Q: What does r²SCAN give for Au₁₃Cu₃ intermetallic in Amm2, no. 38?
A: The a-axis lattice constant is 7.732 Å, the length of lattice vector b is 8.232 Å and the cell length c is 8.326 Å.

Task: estimate the r²SCAN result for ScRuNiZn intermetallic in F4̄3m, no. 216.
Answer: mean atomic volume 14.1 Å^3/atom

Q: What does N12 give for the point defect Zn_Ag in RaAgSF in P4/nmm, no. 129 (sublattice concentration 1/8)?
A: The theoretical largest spacing between adjacent energy levels near the Fermi level is 1.534 eV and the theoretical E_LUMO − E_HOMO is 0.000 eV.

Q: What does GGA-PBEsol give for ordered InTe₀.₅S₂.₅ in P1, no. 1?
A: The GH is 9.88 GPa, the polycrystalline Young's modulus (Hill) is 25.31 GPa, the Hill-averaged Poisson ratio is 0.281, the aggregate compressional wave velocity VP is 2.886 km s⁻¹, the transverse wave speed cT in a polycrystalline solid is 1.594 km s⁻¹ and the Debye temperature ΘD from the average sound velocity is 174.9 K.